First-principles data

Ru(0001)-p(2×2)-O (θ = 1/4, hcp sites), surface Ru atom (bonded to H and 9 Ru, and to Si of the adsorbate; 1.1 Å below the adsorbate-free surface's top heavy atom) beside reacted SiH2(NEt2)2 (split into C8H20N2Si (on O and Ru) and 2 × H (on Ru)), surface coverage 0.57 nm⁻²
functional: r2SCAN+rVV10
remark: other products may be lower
Ru–H bond length: 1.66 Å
shortest Ru–Ru bond length: 2.62 Å
Ru-Ru bond length (max): 2.79 Å
Ru–Si bond length to the adsorbate: 2.57 Å